Calculated properties

Crystal; Case; Method; Result
aqueous [FeCl(OH)(H2O)4]⁺; octahedral, sextet; B3LYP-D4/C-PCM with no outer waters; "Fe–Cl bond length 2.288 Å; bond distance between iron and the hydroxyl oxygen 1.848 Å; shortest Fe–OH2 bond length 2.134 Å; max. iron–water bond length r(Fe–O_w) 2.185 Å"
aqueous [FeCl(H2O)5]²⁺; octahedral, sextet; B3LYP-D4/C-PCM with no outer waters; "Fe–Cl bond length 2.225 Å; shortest Fe–OH2 bond length 2.075 Å; max. iron–water bond length r(Fe–O_w) 2.118 Å"